Computed values

Within DFT-r2SCAN, CaNb4O6 (space group No. 123) is found to have a formation energy from the elements of -2.58 eV atom⁻¹.

Y4GaN5 (space group No. 10) was studied in DFT-r2SCAN, where its ρ equals 5.78 g/cm3, its energy above the lowest-energy combination of other phases equals 118 meV per atom and its cohesive energy E_c equals 5.91 eV atom⁻¹.

TiMo4Fe3 (space group No. 166) (double counting: fixed, kelvin: 600) was studied in PBEsol+DMFT at 600 K with a fixed double counting, paramagnetic, where its band gap of the paramagnetic state from DMFT equals 0.0 eV, its m*/m_DFT from DMFT equals 2.90, its DMFT electronic specific heat coefficient per formula unit equals 110.7 mJ/(mol K²), its maximum persistent local magnetic moment along one axis in the paramagnetic state (DMFT) equals 1.20 μ_B and its largest instantaneous local magnetic moment along one axis from DMFT equals 2.05 μ_B.

Within DFT-r2SCAN, Ti2Zn3Sn (space group No. 38) is found to have a ρ of 7.03 g/cm3, an energy above the lowest-energy combination of other phases of 31 meV per atom, a cohesive energy E_c of 3.11 eV atom⁻¹ and a density of states at the Fermi level of 0.46 per eV per atom.

SnS3 (space group No. 113) was studied in r2SCAN+rVV10, where its calculated direct gap E_g^dir equals 0.58 eV.

Na3VH6 (space group P21/c) was studied in r2SCAN+rVV10, where its atomic volume equals 11.6 Å^3/atom.

ZrSnS4 (space group No. 156) was studied in r2SCAN+rVV10, where its formation energy from the elements equals -1.16 eV atom⁻¹.

Within DFT-r2SCAN, Zn3Be2O5 (space group No. 33) is found to have a ρ of 5.13 g/cm3 and a cohesive energy E_c of 4.75 eV atom⁻¹.

Fe4Al9 (space group No. 139) was studied in DFT-r2SCAN, where its ρ equals 4.61 g/cm3, its energy above the lowest-energy combination of other phases equals 52 meV per atom, its cohesive energy E_c equals 4.12 eV atom⁻¹ and its density of states at the Fermi level equals 0.15 per eV per atom.

Within DFT-r2SCAN, Mn2SnGe (space group No. 63) is found to have a formation energy from the elements of 0.08 eV atom⁻¹.

WBC (space group No. 62) was studied in DFT-r2SCAN, where its formation energy from the elements equals 0.14 eV atom⁻¹.

CuTiTeO5 (space group No. 51) was studied in r2SCAN+rVV10, where its calculated direct gap E_g^dir equals 0.60 eV.